Computed values

Formula; Symmetry; Case; Functional; Remark; Result
holmium oxytelluride; I4/mmm; -; r2SCAN+rVV10; 4f moments left out; total magnetic moment per atom 0.00 μB/atom
Ti6Rb2O6N3; P-31m; -; DFT (r2SCAN); -; "shear modulus μ 69 GPa; E 176 GPa"
Ta4Ir4Sr4Ba3KO24; P-43m; -; DFT (r2SCAN); -; "shear modulus μ 92 GPa; E 238 GPa"
Al14AuPt3Ti2; I4mm; -; DFT (r2SCAN); -; formation energy -0.67 eV/atom
AlNaGe; R-3m; -; hybrid DFT (HSE06); -; calculated electronic band gap 0.21 eV
SnNi2Te3; P2_1; -; DFT (r2SCAN); -; formation energy -0.18 eV/atom
Ta2Mo16H3Te24; P-1; (001) surface, slab: large; learned potential, on a structure that it relaxed and DFT didn't; -; "machine-learning force field (MLFF) adsorption energy ΔE_ads of C at a geometry relaxed only with the MLFF 3.46 eV; machine-learning force field (MLFF) adsorption energy ΔE_ads of O at a geometry relaxed only with the MLFF -0.41 eV; adsorption energy of C relative to that of O from a machine-learned potential, on a structure relaxed with that potential rather than DFT 3.87 eV"
luzonite-type In0.75Ga0.25As; P-43m; -; hybrid DFT (HSE06); -; formation energy -0.36 eV/atom
HfHgN2; R-3m; -; hybrid DFT (HSE06); -; calculated smallest valence-to-conduction band separation at the same k-point 2.42 eV
Pd7Se6; Pm-3m; -; DFT (r2SCAN); -; total magnetic moment per atom 0.00 μB/atom
(001)-oriented Zn12As7Te2 surface; C2/m; -; DFT (r2SCAN); -; surface energy per unit area 0.23 J m-2
MgTiN2; Fd-3m; (100) surface; DFT (r2SCAN); -; ionization potential (IP) 4.37 eV